First-principles data

| Compound | Symmetry | Functional | Remark | Alloy formation enthalpy from the R3̄m parent compounds Pt₃Pd₂ and Pt₃Li₂ [meV per atom] |
|---|---|---|---|---|
| monoclinic PdLi₃Pt₆ | Pm | optB88-vdW | doubtful: it includes the strain energy of another functional's geometry | -11.49 |